Calculations on oxygen vacancy near the a-Al2O3/a-In3GaZn2O8 interface (site in the amorphous Al2O3 film, 3.2 Å off interface 2, CN = 3 (Al)) with TASK (remark: one site in one model; one charge is only metastable; a nearby site is lower; a lower state of another sort isn't counted; not converged with the cell's size; a lower structure may be missing; the same calculation in HSE06 missed its lab check) yield a transition level above valence band of amorphous In3GaZn2O8 (+2/+1) of 3.24 eV and a transition level above valence band of amorphous In3GaZn2O8 (+2/0) of 2.78 eV.
With HISS, we obtain for W_In-H complex near the a-HfO2/a-In3GaZn2O8 interface (6.6 Å deep in a-In3GaZn2O8, measured from interface 1) (remark: one site in one model; the glass itself may hold the carrier; the same calculation in HSE06 missed its lab check) a transition level above valence band of amorphous In3GaZn2O8 (+4/+3) of 2.62 eV.